According to EAM (force field), CoPtCu5 (space group Cm) (+2% biaxial strain in the (001) plane) has a volume of 12.0 Å³/atom. At the TASK level, C4S6 (space group P21/c) shows a hole mass (harmonic mean over directions) of 2.644 m_e. According to r2SCAN, C1 In1 Mo1 Ti1 (space group P6_3mc, hexagonal) has a volume of 14.6 Å³/atom. According to HSE06, Ca3 In3 O14 Si2 Ta1 (space group P321, trigonal) (in the unit cell of Ca3Ga3Si2TaO14) has a mean distance to the nearest neighbour of 1.855 Å and a mean distance from the In site to its 4 nearest neighbours of 2.019 Å. According to rVV10, Sn3Si3C4Ge2 (space group P3m1) has an energy of formation of 0.47 eV/atom. At the PBEsol level, Ti4MnPd3 (space group P4/mmm) shows a volume of 14.5 Å³/atom. According to MACE-MPA-0 (machine-learned potential), SrNiPdAlSi (space group Pma2) has a volume of 18.3 Å³/atom. According to MEAM (force field), Ti5Ni3 (space group P4/mmm) (-2.4% biaxial strain in the (001) plane) has an energy relative to the unstrained cell of 7.284 meV/atom and a mean in-plane stress, positive in tension of -3.420 GPa.